Simulation summary

compound, symmetry, functional, remark, result, measured
Mg3RhAl3Si2, P-62m, r²SCAN, -, ΔE_f -0.35 eV per atom, -
orthorhombic Pr2USe5, "Pnma, #62", r2SCAN+rVV10, 4f levels left out, E above hull 0.0 meV atom⁻¹; crystal density 7.32 g/cm³; total magnetic moment without the 4f contribution 0.00 μB per formula unit; formation energy per atom including spin-orbit coupling -1.977 eV per atom, -
chalcopyrite AgInSe2, I-42d, r2SCAN+rVV10, -, bulk modulus 54 GPa, bulk modulus 42 GPa (chalcopyrite)
rhombohedral KSrBr3, "R-3, #148", r2SCAN+rVV10, -, 3p-projected electron count per K site in the occupied bands 6.0; occupied K 3p band center relative to the valence band maximum -11.41 eV; 4p-projected electron count per Br site in the occupied bands 5.8; occupied Br 4p band center relative to the valence band maximum -0.67 eV, -
tetragonal HfZrCuZn, "P4mm, #99", r²SCAN, -, ΔE_f -0.18 eV per atom, -
LaMgSb3, Pbcm, r2SCAN+rVV10, -, ΔE_f -0.73 eV per atom, -
Sc4Bi2O, I4/mmm, r²SCAN, "metallic, and in good metals electrons carry most of the heat", B/G 2.03; longitudinal sound velocity v_L 4.39 km/s; transverse acoustic velocity 2.39 km/s; Debye-averaged speed of sound 2.67 km/s; T_D 288 K; minimum lattice thermal conductivity 0.67 W/m-K, -
CrFe2AlB4, Pmmm, r²SCAN, -, average Bader volume of Cr 7.8 Å^3; average Bader volume of Fe 11.6 Å^3; average Bader volume of Al 6.1 Å^3; average Bader volume of B 7.8 Å^3, -